DFT results

Within CCSD(T)//ωB97X-D3(BJ), bond scission in a free SbBr$_2$(NH$_2$) molecule to form SbBr$_2$ and NH$_2$ (remark: not checked against measurements) is found to have a ΔE$_{diss}$(0 K) of 2.81 eV.
The reaction O-H* + Mo(cht)(CO)3 → O-Mo(CO)3(cht·H)* (Mo(cht)(CO)3 = tricarbonyl(cycloheptatriene)molybdenum) at a full inhibitor layer of butylphosphonic acid (bound by BuPO3H2 + OH* → PC4H10O3* + H2O; 3.4 per nm²), less one molecule per cell, on amorphous SiO$_2$ surface bearing 4.1 OH groups per nm² (supercell area 1.45 nm², p$_{gas}$ = 10 Pa) was studied in transition-state theory on HSE06-D3(BJ)//r²SCAN+rVV10 (remark: not checked against measurements; one patch of a glass that a learned potential made; the product can fall back, so it assumes a further step that takes 1 s; the slab has a lower form; with estimated vibrations), where its log10(net TOF / s⁻¹) at 150 °C, without competing reactions equals -22.7, its log10(net TOF / s⁻¹) at 250 °C, without competing reactions equals -21.1 and its log10(net TOF / s⁻¹) at 350 °C, without competing reactions equals -20.0.
the gas-phase oxidative addition Ru(CH2CHCHCH2)(CO)2 + NH3 → RuH(CH2CHCHCH2)(NH2)(CO)2 was studied in r²SCAN-D4//ωB97X-D3(BJ) (remark: the same calculation in ωB97M-V missed its lab check on activation energies; part of the path wasn't followed, so the barrier may be higher), where its 298 K activation enthalpy for the singlet channel measured from the separated-reactant asymptote equals 85.2 kJ/mol.
an adlayer of atomic Br on N/Ti-terminated TiN(100) (1.07 nm² cell) was studied in RPBE//rev-vdW-DF2 (remark: not checked against measurements), where its mean reaction energy per adsorbate for forming the adlayer from Br$_2$(g), at 7.5 nm⁻² equals -1.29 eV, its mean reaction energy per adsorbate for forming the adlayer from Br$_2$(g), at 8.4 nm⁻² equals -1.15 eV, its mean reaction energy per adsorbate for forming the adlayer from Br$_2$(g), at 9.3 nm⁻² equals -0.93 eV and its mean reaction energy per adsorbate for forming the adlayer from Br$_2$(g), at 11.2 nm⁻² equals -0.59 eV.
Within RPBE, an N DB with three Ga back bonds near the Si$_3$N$_4$/Al$_{0.25}$Ga$_{0.75}$N interfaces on the polar faces (0.9 Å into the Al0.25Ga0.75N from interface 2, the N face, (000-1), of Al0.25Ga0.75N against Si3N4, total charge 0, reaction: N-H + H′2 → N-H′ + HH′) (remark: one path at one site in one model; an end point may not be fully relaxed; more than one step, with one saddle converged; not checked against measurements) is found to have an E$_{TS}$ − [E(neutral passivated site) + E(H$_2$, gas)] of 2.04 eV.
the sublimation Zr2(C6H18N4Si)2(NMe2)4(s) → Zr2(C6H18N4Si)2(NMe2)4(g) (C6H18N4Si has SMILES CN(C)[Si]([N-2])(N(C)C)N(C)C) (molecular crystal, space group C2/c, 2 formula units per primitive cell) was studied in r²SCAN+rVV10//rev-vdW-DF2 (remark: the same calculation in rev-vdW-DF2 missed its lab check on differences between like compounds), where its ΔE$_{sub}$ (static, no vibrations) equals 183.8 kJ/mol and its enthalpy of sublimation at 298 K equals 181.4 kJ/mol.
The point defect S$_{O}$ in InGaZnO$_4$ (IGZO) (P2/m) (cation-ordered structure, O site coordinated by 1 Ga + 3 In, average distance 2.15 Å, total magnetic moment 0 μB for q = +6 and 1 μB for q = +5, metastable configuration for q = +6) was studied in HISS (remark: it has rearranged away from the named sites; the same atoms are lower as another defect; one charge is never the lowest (negative U); an unsure charge correction), where its mass-weighted atomic displacement between the relaxed +6 and +5 charge states equals 6.35 amu^½ Å and its max. atomic displacement, +6/+5 equals 0.52 angstrom.
Within rev-vdW-DF2//r²SCAN+rVV10, the rearranged bare (010) surface of β-Ga$_2$O$_3$ after fluorine replaces 0.7 oxygen atoms per square nanometer in a ratio of 2 F to one O (surface area of 1.37 nm² per cell) (remark: a rebuilt layer, which a real surface needn't reach) is found to have a ΔE$_{vac}$ vs. the unmodified surface (referenced to the potential deep in the slab) of -0.38 eV.
Within B2GP-PLYP-D3(BJ)//ωB97X-D3(BJ), dissociative electron capture by gaseous SiClBr to give SiBr⁻ and atomic chlorine (remark: not checked against measurements) is found to have a 0 K thermochemical threshold energy of 3.04 eV.
Within r²SCAN on PBEsol geometries, C atoms dispersed at random in the lattice interstices of TiSi$_2$ (titanium disilicide) (Fddd) (2.9 for every 100 atomic sites of the perfect crystal) is found to have a density of states at the Fermi level of 0.29 states/(eV atom).
dissociative electron capture by gaseous MoF(OH) to give Mo(OH)⁻ and atomic fluorine was studied in B2GP-PLYP-D3(BJ)//ωB97X-D3(BJ) (remark: not checked against measurements), where its 0 K thermochemical threshold energy equals 4.79 eV.
Within r2SCAN meta-GGA, an O atom (bonded to 1 In, 1 Ga and 1 Zn at 1.90 to 2.08 Å) in amorphous 2:1:2 indium-gallium-zinc oxide (quenched sample no. 1, free of defects) (remark: such values missed their lab check; a learned potential made the glass) is found to have a NQCC C_Q for ¹⁷O of 3.15 MHz and an asymmetry parameter η of the electric field gradient tensor of 0.62.
Within HSE06 hybrid DFT, interstitial H near the GeO$_2$/Ge(001) interface (3.7 Å into the amorphous GeO2 from interface 1, bonded to 1 O at charge +1, bonded to 1 O at charge -1, Fermi level at the VBM of Ge, against H2 molecules) (remark: one site in one model; not checked against measurements) is found to have a formation energy of the +1 charge state of 0.12 eV.
Within HSE06-D3(BJ)//r²SCAN+rVV10, MoO2Cl2 adsorbed on a full inhibitor layer of CF3C2H4SH (bound by CF3C2H4SH + NH2* → C3H4SF3* + NH3; 3.4 per nm²) on amorphous Si3N4 with 4.3 NH2 and 4.3 NH per nm² (1.16 nm² cell) (remark: not checked against measurements; one patch of a glass that a learned potential made; the slab has a lower form) is found to have an E$_{ads}$ of the molecule (negative = bound) of -0.52 eV.
W (tungsten) (Im$\bar{3}$m) (under (110)[1$\bar{1}$1] shear, all other stress components relaxed) was studied in r2SCAN meta-GGA, where its shear-induced dilatation at 21% shear strain equals 1.7 %.
Within r²SCAN-D4//ωB97X-D3(BJ), the exit-channel complex of the gas-phase SiCl$_3$(CH$_2$CH$_2$CH$_3$) + Si(OH)(OSiH$_3$)$_3$ → SiCl$_2$(OH)(CH$_2$CH$_2$CH$_3$) + SiCl(OSiH$_3$)$_3$ reaction (singlet; second reactant: a molecular model of a lone silanol; surface modeled: silica) (remark: not checked against measurements) is found to have an enthalpy at 298 K with respect to the infinitely separated reactants of -31.7 kJ/mol.